We ran r²SCAN+rVV10 on Tl4CuHgO4 (#15) and found that its E_f is -0.60 eV atom⁻¹.
We ran r²SCAN+U on KCr(C2O4)2·2H2O (#12) and found that its E_f is -1.46 eV atom⁻¹.
When K3Na2Se4I (#166) is calculated with r²SCAN+rVV10, the E_f is -1.16 eV atom⁻¹.
We ran r²SCAN+rVV10 on silver tetrabromomercurate (#227) and found that its E_f is -0.46 eV atom⁻¹.
We ran DFT (r2SCAN) on RaBaZr2O6 (P4/mmm) and found that its E_f is -3.56 eV atom⁻¹.
We ran DFT (r2SCAN) on Ca2PF (P21/c) and found that its E_f is -2.42 eV atom⁻¹.
We ran DFT (r2SCAN) on TiTaFeB2 (#65) and found that its E_f is -0.72 eV atom⁻¹.
We ran DFT (r2SCAN) on MnFeO3 (#1) and found that its E_f is -1.86 eV atom⁻¹.